Calculated properties

crystal; space group; method; calculated band gap [eV]
Pt2CsFr3H4; Amm2, #38; MS2; 1.4
In2AlCo4Ge; Pmmm, #47; optB86b-vdW; 0.0